Simulation summary

compound; space group; case; functional; result
orthorhombic Ga (gallium); Cmcm; at 9 GPa; r2SCAN; lowest optical phonon frequency at Γ (imaginary shown as negative) 65.51 1/cm
monoclinic Ba4PIBr4; Cm; -; r2SCAN; average electron effective mass 0.55 m_0